Simulation summary

ZrTiAs2Br2 [P2/m] was studied in PBE+D3(BJ), where its DOS within ~0.2 eV of EF equals 0.414 states/eV per atom.
SnGeS2Se2 [Pm] was studied in HSE06@PBE, where its calculated band-gap energy equals 0.96 eV.
A neutral As-on-P antisite in Ga2AlPAs2 [I-4m2] (30-atom cell, from the pure elements) was studied in DFT (LDA) (remark: doubtful: it includes the strain energy of another functional's geometry), where its formation energy E_f equals 0.06 eV.
Within DFT-r2SCAN, the (001) surface of B20 PtAl [P213] (7.4 Å film) (remark: doubtful: it includes the strain energy of another functional's geometry) is found to have a surface energy per unit area of 1.54 J/m2.
Within rev-vdW-DF2, a neutral vacant Bi site (Va_Bi) in NaBi3 [P63/mmc] (bismuth-rich, 24 atoms/cell) (remark: doubtful: it includes the strain energy of another functional's geometry) is found to have a formation energy E_f of 0.23 eV.
The (110) facet of palladium (12.5 Å thick layer) was studied in DFT-PBE, where its DOS within ~0.2 eV of EF equals 2.310 states/eV per atom.
The (001) facet of CdSbS2Cl [Pnma] (6.4 Å thick layer) was studied in DFT (LDA), where its surface energy per unit area equals 0.53 J/m2.
Within revTPSS, the (110) facet of aluminum arsenide (22.3 Å thick layer) is found to have an electron affinity of 4.40 eV. As measured, AlAs (F-43m) has an electron affinity of 3.5 eV (approximate value).